Calculated properties

crystal & space group & case & theory & remark & result \\
\hline
Al diffusion along the Σ7(321)[-111] STGB in fcc Cu & - & - & DFT (PBEsol) & the same calculation in r2SCAN missed its lab check & Q ∥ [-111] (incl. any defect formation) 1.18 eV; Q ∥ [1-45] (incl. any defect formation) 1.18 eV; minimum activation energy over directions, referenced to bulk diffusion -0.80 eV; segregation-corrected activation energy difference, Q_gb + E_seg − Q_bulk (easiest direction) -0.98 eV \\
transition state for diffusion of H into the Si-terminated MnP-type RhSi(011) surface & - & axes b < a < c, the most weakly bound atom of an adsorbed layer of 10.1 H atoms/nm² (8 per cell), with the others left on the surface, between its most stable site on the surface and that up to 2.15 Å deep & rev-vdW-DF2 & - & magnitude of the largest host-atom displacement from all H in the simulation cell 0.46 Å; host-lattice strain energy per cell due to all H atoms 1.15 eV \\
diffusion of B on interstitial sites along the (113) twin boundary in TiSi2 of C54 type & - & with a the shortest axis and c the longest & DFT (r2SCAN) & not checked against measurements & migration barrier E_m, [1-10] direction 1.30 eV; in-plane diffusion barrier normal to [1-10] 1.65 eV; lowest-direction migration energy relative to bulk -0.41 eV; migration barrier in the easiest direction minus the bulk's, plus the segregation energy -1.15 eV \\
amorphous ternary oxide containing gallium and zinc in a mole ratio of 5 to 1 & - & Ga atom (bonded to 4 O; 3.70 Å from the defect) at two interstitial H from a split H2 (charge 0; as one H on metal and a hydroxyl; the metals nearest to either H are Ga at 1.6 Å, Ga at 2.4 Å, Ga at 2.5 Å, Zn at 2.8 Å and Ga at 3.0 Å) & DFT (r2SCAN) & such values missed their lab check; a learned potential made the glass & ⁷¹Ga quadrupole coupling C_Q (eQV_zz/h) 23.7 MHz; asymmetry η_Q of the quadrupole coupling tensor 0.79 \\
alpha-aluminum(III) oxide & R-3c & lanthanum replacing aluminum paired with lanthanum replacing aluminum, charge +1, spin 1/2, about C1 symmetry, nucleus: Al with 6 O at 1.81 to 1.97 Å, 1.97 Å from the atom with the most spin & PBEsol on HSE06 geometries & the sign means little, as η is near 1 & e²qQ/h of ²⁷Al -5.20 MHz \\
free-standing defect-free h-BN monolayer with one Ta adatom, at 2% biaxial tensile strain & - & - & r2SCAN+rVV10 & not checked against measurements; assumes that the spin changes freely & cross-layer diffusion barrier starting at the landing site 3.66 eV \\
reactant complex of the gas-phase protolysis Al(CH3CH(CH3)O)(CH3O)(CH3) + CH3OH → Al(CH3CH(CH3)O)(CH3O)2 + CH4 & - & singlet & ωB97X-D3(BJ) & - & H-C internuclear distance for the bond formed in going from reactants to products 3.69 Å; bond order (Mayer) of the H–C bond formed on going from reactants to products 0.00 \\
Ru_Te defect in a free-standing 2H-MoTe2 monolayer & - & - & hybrid DFT (HSE06) & a hybrid suits the metal reservoir poorly; not checked against measurements & E_f^0 (hcp Ru and solid Te references) 3.46 eV \\